Calculated properties

Task: estimate the MACE-MPA-0 (machine-learned potential) result for PdAg4Cd2Au (space group R-3m, no. 166).
Answer: cell volume per atom 18 Å³/atom

Task: estimate the TPSS result for CuAu-I AlGaAs2.
Answer: cell volume per atom 23 Å³/atom

Q: What does DFT-HSE06 give for AlAs (using the GaAs cell parameters)?
A: The calculated band gap is 2.1 eV.
In experiments on unstrained AlAs (cubic, F-43m), the band gap is 2.16 eV (indirect).

Task: estimate the DFT-r2SCAN result for Ti3MoSi4 (space group Pmmm, no. 47).
Answer: enthalpy of formation -0.4 eV/atom